Relaxed structures from a DFT study of the gas-phase ligand exchange Mo(CH2CHCH2)Cp(CO)2 + Al(CH3)2Cl → MoCpCl(CO)2 + Al(CH2CHCH2)(CH3)2

They can include metastable forms and fragments. Learned potentials proposed many of the starting structures.

The reactants' complex (1 Al, 12 C, 1 Cl, 16 H, 1 Mo and 2 O atoms, singlet), relaxed in ωB97X-D3(BJ):
33
pbc="F F F"
Mo -1.267 -0.338 0.707
C -2.466 1.552 1.253
H -2.665 2.166 0.371
H -3.32 1.418 1.924
C -1.163 1.554 1.814
H -1.015 1.355 2.878
C -0.047 1.611 0.939
H 0.959 1.477 1.346
H -0.101 2.254 0.057
C -1.238 -2.634 0.777
H -1.466 -3.227 -0.108
C -2.178 -2.209 1.77
H -3.249 -2.408 1.767
C -1.462 -1.506 2.773
H -1.892 -1.052 3.666
C -0.086 -1.489 2.403
H 0.725 -1.011 2.953
C 0.056 -2.196 1.18
H 0.993 -2.351 0.647
C -2.803 -0.231 -0.523
O -3.692 -0.182 -1.247
C -0.274 0.025 -0.839
O 0.409 0.21 -1.797
Al 2.394 0.442 -1.946
C 2.823 -0.721 -3.448
H 2.346 -0.379 -4.383
H 2.497 -1.76 -3.268
H 3.911 -0.752 -3.63
C 2.546 2.388 -1.996
H 2.163 2.863 -1.076
H 2 2.823 -2.851
H 3.601 2.696 -2.096
Cl 2.96 -0.387 -0.016

An intermediate (1 Al, 12 C, 1 Cl, 16 H, 1 Mo and 2 O atoms, singlet), relaxed in ωB97X-D3(BJ):
33
pbc="F F F"
Mo -0.929 0.639 -0.753
C 2.575 -0.397 0.618
H 2.833 0.337 1.392
H 3.336 -1.173 0.459
C 2.003 0.131 -0.563
H 2.103 -0.479 -1.471
C 1.315 1.351 -0.698
H 1.355 1.802 -1.695
H 1.421 2.057 0.134
C -1.196 2.993 -0.98
H -0.378 3.705 -0.881
C -2.057 2.581 0.056
H -2.002 2.9 1.096
C -2.969 1.618 -0.474
H -3.779 1.14 0.077
C -2.681 1.458 -1.867
H -3.246 0.855 -2.576
C -1.557 2.291 -2.173
H -1.106 2.427 -3.155
C -0.322 -0.4 -2.292
O -0.023 -0.981 -3.243
C -1.861 -1.096 -0.513
O -2.469 -2.062 -0.422
Al 1.128 -1.495 1.612
C 0.539 -3.029 0.548
H -0.416 -3.454 0.897
H 1.296 -3.829 0.652
H 0.434 -2.823 -0.53
C 1.678 -1.769 3.473
H 0.874 -2.241 4.065
H 2.556 -2.436 3.542
H 1.944 -0.825 3.979
Cl -0.401 0.205 1.686
